Computed values

We ran r2SCAN+rVV10 on Ag4TeCl2 (space group Cc) and found that its V$_{zz}$(Te) is 14.6 ×10²¹ V/m² and its asymmetry parameter of the electric field gradient at Te is 0.96.
When trigonal ScCu$_{2}$As$_{2}$ (space group P$\bar{3}$m1, no. 164) is calculated with r2SCAN, the V$_{zz}$(Sc) is 0.24 ×10²¹ V/m², the asymmetry parameter of the electric field gradient at Sc is 0.00, the magnitude of the Sc quadrupole coupling constant is 1.29 MHz, the highest Sc NQR frequency is 0.277 MHz, the V$_{zz}$(Cu) is 0.67 ×10²¹ V/m² and the asymmetry parameter of the electric field gradient at Cu is 0.00.
We ran r2SCAN+rVV10 on monoclinic Ba$_{2}$MgGa$_{2}$As$_{4}$ (space group C2/m, no. 12) and found that its V$_{zz}$(Ba) is -3.48 ×10²¹ V/m², its asymmetry parameter of the electric field gradient at Ba is 0.71, its magnitude of the Ba quadrupole coupling constant is 19.9 MHz, its highest Ba NQR frequency is 10.7 MHz, its V$_{zz}$(Mg) is 2.76 ×10²¹ V/m² and its asymmetry parameter of the electric field gradient at Mg is 0.04.
When monoclinic Ba$_{4}$Ga(CN$_{2}$)N$_{3}$ (space group P2$_{1}$/c, no. 14) is calculated with r2SCAN, the V$_{zz}$(Ga) is 20.7 ×10²¹ V/m², the asymmetry parameter of the electric field gradient at Ga is 0.14, the magnitude of the Ga quadrupole coupling constant is 85.6 MHz, the highest Ga NQR frequency is 42.9 MHz, the V$_{zz}$(C) is -3.82 ×10²¹ V/m² and the asymmetry parameter of the electric field gradient at C is 0.03.
When LiCdAsS4 (space group I-4) is calculated with r2SCAN+rVV10, the V$_{zz}$(Li) is 0.037 ×10²¹ V/m², the asymmetry parameter of the electric field gradient at Li is 0.00, the magnitude of the Li quadrupole coupling constant is 0.035 MHz, the highest Li NQR frequency is 0.018 MHz, the V$_{zz}$(Cd) is 4.61 ×10²¹ V/m² and the asymmetry parameter of the electric field gradient at Cd is 0.00.
We ran r2SCAN+U on tetragonal K$_{2}$NaCrO$_{4}$ (space group I$\bar{4}$, no. 82) and found that its V$_{zz}$(Na) is 2.08 ×10²¹ V/m², its asymmetry parameter of the electric field gradient at Na is 0.00, its magnitude of the Na quadrupole coupling constant is 5.23 MHz, its highest Na NQR frequency is 2.61 MHz, its V$_{zz}$(Cr) is -7.70 ×10²¹ V/m² and its asymmetry parameter of the electric field gradient at Cr is 0.00.
We ran r2SCAN+rVV10 on cubic Cs$_{2}$AgAsBr$_{6}$ (space group Fm$\bar{3}$m, no. 225) and found that its V$_{zz}$(Cs) is 0.00 ×10²¹ V/m², its V$_{zz}$(Ag) is 0.00 ×10²¹ V/m², its V$_{zz}$(As) is 0.00 ×10²¹ V/m², its V$_{zz}$(Br) is 37.4 ×10²¹ V/m², its asymmetry parameter of the electric field gradient at Br is 0.00 and its magnitude of the Br quadrupole coupling constant is 280 MHz.
When Cu₂ZnTiS₄ (space group I-42m, no. 121) is calculated with r2SCAN, the V$_{zz}$(Cu) is -1.09 ×10²¹ V/m², the asymmetry parameter of the electric field gradient at Cu is 0.00, the magnitude of the Cu quadrupole coupling constant is 5.78 MHz, the highest Cu NQR frequency is 2.89 MHz, the V$_{zz}$(Zn) is 1.08 ×10²¹ V/m² and the asymmetry parameter of the electric field gradient at Zn is 0.00.
We ran r2SCAN on tetragonal La$_{2}$Ir$_{4}$SnSi$_{3}$ (space group P$\bar{4}$m2, no. 115) and found that its V$_{zz}$(La) is 9.16 ×10²¹ V/m², its asymmetry parameter of the electric field gradient at La is 0.03, its magnitude of the La quadrupole coupling constant is 45.6 MHz, its highest La NQR frequency is 9.78 MHz, its V$_{zz}$(Sn) is -12.7 ×10²¹ V/m² and its asymmetry parameter of the electric field gradient at Sn is 0.00.
When triclinic C$_{14}$H$_{26}$CdN$_{2}$O$_{14}$S$_{2}$ (space group P$\bar{1}$, no. 2) is calculated with r2SCAN+rVV10, the V$_{zz}$(S) is -1.43 ×10²¹ V/m², the asymmetry parameter of the electric field gradient at S is 0.40, the magnitude of the S quadrupole coupling constant is 2.39 MHz and the highest S NQR frequency is 1.23 MHz.
We ran r2SCAN+rVV10 on rhombohedral SrCaAg$_{2}$Cl$_{6}$ (space group R3, no. 146) and found that its V$_{zz}$(Sr) is 1.07 ×10²¹ V/m², its asymmetry parameter of the electric field gradient at Sr is 0.00, its magnitude of the Sr quadrupole coupling constant is 7.87 MHz, its highest Sr NQR frequency is 1.31 MHz, its V$_{zz}$(Ca) is 0.139 ×10²¹ V/m² and its asymmetry parameter of the electric field gradient at Ca is 0.00.
We ran r2SCAN on AgCrTiS4 (space group I212121) and found that its V$_{zz}$(Ti) is -1.72 ×10²¹ V/m², its asymmetry parameter of the electric field gradient at Ti is 0.18, its magnitude of the Ti quadrupole coupling constant is 10.3 MHz and its highest Ti NQR frequency is 2.19 MHz.
When Cs2Co(SO4)2·6H2O (space group P21/c) is calculated with r2SCAN+U, the V$_{zz}$(Cs) is 3.25 ×10²¹ V/m², the asymmetry parameter of the electric field gradient at Cs is 0.80, the magnitude of the Cs quadrupole coupling constant is 0.270 MHz, the highest Cs NQR frequency is 0.054 MHz, the V$_{zz}$(Co) is 10.4 ×10²¹ V/m² and the asymmetry parameter of the electric field gradient at Co is 0.25.
We ran r2SCAN on Y3(SeO3)4F (space group P63) and found that its V$_{zz}$(Y) is 6.03 ×10²¹ V/m², its asymmetry parameter of the electric field gradient at Y is 0.39, its V$_{zz}$(F) is -3.68 ×10²¹ V/m² and its asymmetry parameter of the electric field gradient at F is 0.00.
When monoclinic Ca$_{2}$MgNpO$_{6}$ (space group P2$_{1}$/c, no. 14) is calculated with r2SCAN+U, the V$_{zz}$(Ca) is -2.43 ×10²¹ V/m², the asymmetry parameter of the electric field gradient at Ca is 0.51, the magnitude of the Ca quadrupole coupling constant is 2.40 MHz, the highest Ca NQR frequency is 0.501 MHz, the V$_{zz}$(Mg) is 0.28 ×10²¹ V/m² and the asymmetry parameter of the electric field gradient at Mg is 0.40.
When CuAu-ordered In$_{0.5}$Al$_{0.5}$As is calculated with r2SCAN+rVV10, the V$_{zz}$(In) is -2.79 ×10²¹ V/m², the asymmetry parameter of the electric field gradient at In is 0.00, the magnitude of the In quadrupole coupling constant is 52.0 MHz, the highest In NQR frequency is 8.67 MHz, the V$_{zz}$(Al) is 0.66 ×10²¹ V/m² and the asymmetry parameter of the electric field gradient at Al is 0.00.